[DFT-PBEsol] VMo2W3 (P4/mmm, #123): bulk elastic modulus = 290 GPa
[DFT-r2SCAN] ordered Ge0.2Si0.8C (I-4m2, #119): bulk elastic modulus = 219 GPa
[optB88-vdW] Hf3Al4B2 (R32, #155): bulk elastic modulus = 130 GPa
[DFT-r2SCAN] Sc2BiO2 (I4/mmm): bulk elastic modulus = 86 GPa